[r2SCAN with HSE06 band edges] ZrSiO4 (space group I41/amd), Nb on Zr's site (remark: less sure for a partly filled d or f shell; the host's gap may be too narrow; this method missed its lab check): transition level above valence band (+1/0) = 3.98 eV, transition level below conduction band (+1/0) = 2.47 eV
[detailed balance with unit sticking on rev-vdW-DF2] AlH2(Me-amd) adsorbed on Al/Cu-terminated θ-CuAl2(101), Me-amd: N,N'-dimethylacetamidinate (remark: this method missed its lab check on binding energies): log10 of the desorption rate constant in s⁻¹ (200 °C) = 3.5, log10 of the desorption rate constant in s⁻¹ (300 °C) = 6.3, log10 of the desorption rate constant in s⁻¹ (400 °C) = 8.3